Simulation summary

GAM run on ZnCrF6 (space group R-3) finished: net moment = 0.2 μB/atom
SevenNet-0 (machine-learned potential) run on LaPtAs (space group I41md) (remark: without LO-TO splitting) finished: top optical phonon = 180 cm-1
DFT (PBEsol) run on Cd4Zn2Se2Te3S (space group P1) finished: hole mass (harmonic mean over directions) = 0.204 m_e, shear modulus (Hill average) = 17.68 GPa, Young's modulus (Hill average) = 47.50 GPa, highest zone-centre vibration of the computed cell = 282.6 cm⁻¹, energy of mixing from Cd2ZnSeTe2 and Cd2ZnSeS2 in the Cmc21 structure = 9.522 meV/atom, Poisson's ratio (Hill average) = 0.344
DFT-LDA run on LaAlTa2O8 (space group P2/m) finished: calculated band gap = 2.3 eV
DFT (PBEsol) run on Ta2Mo3VC3 (space group P3m1) finished: density of states within about 0.2 eV of the Fermi level = 0.457 states/eV per atom, shear modulus (Hill average) = 148.1 GPa, Young's modulus (Hill average) = 375.5 GPa, elastic constant C11 = 491.9 GPa, elastic constant C12 = 142.7 GPa, elastic constant C13 = 168.3 GPa
WC run on In3Al2P3As2 (space group Imm2), ε_biax = +2% in the (001) plane, all other strains zero finished: energy relative to the unstrained cell = 8.999 meV/atom, mean in-plane stress, positive in tension = 2.789 GPa
DFT (PBEsol) run on CsI3 (space group R-3m) finished: lowest optical phonon at the zone centre (negative if imaginary) = 33.80 cm⁻¹, mean electronic relative permittivity = 4.655, long-wavelength refractive index (mean over directions) = 2.158, birefringence (extraordinary less ordinary index) = 0.816
DD-RSH-CAM run on K2NaLuF6 (space group I4/m), fixed Rb2NaLuF6 cell finished: calculated smallest direct gap = 13.28 eV
DFT-LDA run on W5Cu (space group Cmmm) finished: density of states within about 0.4 eV of the Fermi level = 0.869 states/eV per atom
MACE-MPA-0 (machine-learned potential) run on Pd2PtSn (space group P4/mmm), -4.5% biaxial strain in the (001) plane finished: volume = 16 Å³/atom
DFT (PBEsol) run on Cd4Zn4S7Se (space group P3m1) finished: bulk modulus = 66 GPa
r2SCAN+D3(BJ) run on ZnTlF6 (space group P-1) finished: lowest optical phonon at the zone centre (negative if imaginary) = 120.4 cm⁻¹
hybrid DFT (HSE06) run on Ti3InGa2 (space group P4/mmm) finished: density of states within about 0.2 eV of the Fermi level = 0.442 states/eV per atom
DFT (r2SCAN) run on Eu2O2Se (space group P-3m1) (remark: without LO-TO splitting) finished: top optical phonon = 405 cm-1
DFT-LDA run on Sr2CoAuO (space group P4/mmm) finished: net moment = 0.1 μB/atom
DFT (r2SCAN) run on YScS4 (space group P-1) finished: mean electronic relative permittivity = 7.088, long-wavelength refractive index (mean over directions) = 2.662
DFT (PBEsol) run on ScCuSn (space group P63mc), fixed ScPtSn cell finished: density of states within about 0.2 eV of the Fermi level = 0.247 states/eV per atom, Drude plasma energy (mean over directions) = 2.158 eV, Drude plasma energy (in the basal plane) = 2.414 eV, Drude plasma energy (along c) = 1.523 eV, resistivity times mean free path, ρλ (mean over directions) = 49.16 10⁻¹⁶ Ω m², resistivity times mean free path, ρλ (in the basal plane) = 40.29 10⁻¹⁶ Ω m²
DFT (r2SCAN) run on Fr2KBr3 (space group P-3m1) finished: mean electronic relative permittivity = 2.533, long-wavelength refractive index (mean over directions) = 1.591, birefringence (extraordinary less ordinary index) = 0.012
DFT (r2SCAN) run on Sr2BiSbO6 (space group R-3), external pressure of 2 GPa finished: static permittivity = 28
DFT (PBEsol) run on Li2BaSiO4 (space group I-42m) (remark: without LO-TO splitting) finished: top optical phonon = 842 cm-1
OFR2 run on Au3Al (space group Immm) finished: volume = 17 Å³/atom
DFT (PBEsol) run on PbHgZn2S4 (space group R3m) finished: calculated smallest direct gap = 0.893 eV
DFT (r2SCAN) run on SrCaAu2Ga2 (space group P-3m1), uniaxially strained by +0.75% along [1-100] finished: mean transverse strain = -0.241 %
MACE-MPA-0 (machine-learned potential) run on VCrIr3Ni3 (space group P-6m2) finished: bulk modulus = 275 GPa
HSEsol run on TiVW2 (space group F-43m) finished: calculated band gap = 0.0 eV
r2SCAN+D3(BJ) run on Ba2H2BrI (space group P4mm) finished: static permittivity = 9
rigid-ion Morse (force field) run on davemaoite (CaSiO3) (space group Pm-3m), ε_biax = +4.5% in the (110) plane, all other strains zero (remark: without LO-TO splitting) finished: top optical phonon = 791 cm-1
DFT (PBEsol) run on Hf2Sn (space group I4/mcm) finished: density of states within about 0.2 eV of the Fermi level = 0.367 states/eV per atom, shear modulus (Hill average) = 65.73 GPa, Young's modulus (Hill average) = 167.4 GPa, elastic constant C11 = 195.4 GPa, elastic constant C12 = 91.09 GPa, elastic constant C13 = 74.05 GPa
DFT (r2SCAN) run on Zr2NiIn (space group P4/mmm) (remark: without LO-TO splitting) finished: top optical phonon = 171 cm-1
GFN1-xTB (tight binding) run on Al8P4As3Sb (space group P3m1) finished: lowest optical phonon at the zone centre (negative if imaginary) = 12.54 cm⁻¹
r2SCAN+rVV10 run on Mn3Ge (space group Fm-3m) finished: net moment = 2.5 μB/atom; vs lab value: Mn3Ge (D0_22, I4/mmm): saturation moment per atom = 0.23 μB (298 K, composition Mn3.4Ge)
vdW-DF2 run on HgMn3STe3 (space group Amm2), fixed HgZn3STe3 cell finished: density of states within about 0.2 eV of the Fermi level = 0.463 states/eV per atom, spin polarisation near the Fermi level = -29.10 %, largest spin moment on one atom = 4.189 μB